Calculated properties

SevenNet-0 (machine-learned potential) gives Pd substituting for Au (12-fold site) in Au4AgCu2 in Pbam (1 in 16) an energy of substitution of -0.16 eV.
LDA predicts that the (001) surface of NiSeS in P213 (14.2 Å film) has an average DOS within approximately ±0.2 eV of the Fermi level of 0.720 states/eV per atom.
r²SCAN gives intermetallic CoNi4Cu3 in P1 a volume of 10.9 Å3/atom.
r²SCAN+D3(BJ) gives the indium gallium sulfide InGaS2 in P63mc a lattice parameter a of 3.712 angstrom and a unit-cell edge length c of 15.97 angstrom.
HSE gives dimolybdenum carbide(110) surface in Pbcn (7.4 Å film) an average DOS within approximately ±0.2 eV of the Fermi level of 0.501 states/eV per atom.
r²SCAN+SOC predicts that intermetallic VW5Mo6(001) surface in Immm (19.9 Å film) (remark: doubtful: it includes the strain energy of another functional's geometry) has a surface energy γ of 3.26 J/m2.
r²SCAN+D4 predicts that a neutral As vacancy (site 4 of 5) in In3GaAs4 in P-4m2 (32-atom cell) (remark: doubtful) has a net spin magnetization integrated over the cell of 0.481 μB and a maximum local spin moment of 0.051 μB.
PBEsol+DMFT predicts that the niobium manganese germanide Nb2Mn3Ge in P63/mmc has a maximum long-time d-shell magnetic moment in the paramagnetic phase of 1.046 μB and a maximum instantaneous local moment of a d shell of 2.215 μB.